DFT results

crystal	symmetry	method	remark	result
VSTe	R-3m	rev-vdW-DF2	doubtful: it includes the strain energy of another functional's geometry	formation enthalpy -0.66 eV per atom
Y$_2$CuAl	P4/mmm	LDA	-	density of states N(E) averaged over approximately E$_F$ ± 0.2 eV 0.694 states/eV per atom; mean magnitude of the group velocity on the Fermi surface 3.251 10⁵ m/s